r2SCAN+rVV10 run on potassium hexachlorotantalate(IV) (K₂TaCl₆) (space group Fm3̄m) finished: B = 20 GPa
r²SCAN run on Co4N (space group Pm-3m) finished: B = 229 GPa